[MACE-MPA-0+D3(BJ) (machine-learned potential)] Sr3NBi(11-20) slab [#194], 10.9 Å film: surface energy = 0.76 J/m2
[mBEEF] cadmium sulfide CdS [#160], (11-20) slab, 10.3 Å film (remark: doubtful: it includes the strain energy of another functional's geometry): surface energy = 0.39 J/m2
[r2SCAN+rVV10] scandium nickel silicide Sc2Ni2Si [#71], (100) slab, 5.8 Å film: surface energy = 2.08 J/m2
[r2SCAN+SOC] potassium copper telluride KCuTe [#187], (11-20) slab, 15.4 Å film (remark: doubtful: it includes the strain energy of another functional's geometry): surface energy = 0.38 J/m2
[PET-MAD-S 1.6 (machine-learned potential)] IrAsTe(010) slab [#14], 12.3 Å film: surface energy = 1.16 J/m2
[hybrid DFT (HSE06)] Sr2Ag3In6 [P-62m], (10-10) surface, 14.6 Å film (remark: doubtful: it includes the strain energy of another functional's geometry): surface energy = 0.67 J/m2
[optPBE-vdW] IrPTe(001) slab [#14], 12.1 Å film: surface energy = 1.06 J/m2
[hybrid DFT (HSE06)] Ca3Ag2 intermetallic [#127], (100) slab, 12.0 Å film (remark: doubtful: it includes the strain energy of another functional's geometry): surface energy = 0.64 J/m2
[hybrid DFT (HSE06)] BaCaPt2Ga2 intermetallic [#164], (11-20) slab, 6.6 Å film (remark: doubtful: it includes the strain energy of another functional's geometry): surface energy = 0.86 J/m2
[AM05] scheelite-type CsTcO4 [I41/a], (100) surface, 9.0 Å film (remark: doubtful: it includes the strain energy of another functional's geometry): surface energy = 0.21 J/m2
[hybrid DFT (HSE06)] IrCo2Ni intermetallic [#187], (11-20) slab, 5.2 Å film (remark: doubtful: it includes the strain energy of another functional's geometry): surface energy = 2.02 J/m2
[HISS] Ti4NbGe3 [I4/mcm], (101) surface, 11.3 Å film (remark: doubtful: it includes the strain energy of another functional's geometry): surface energy = 1.95 J/m2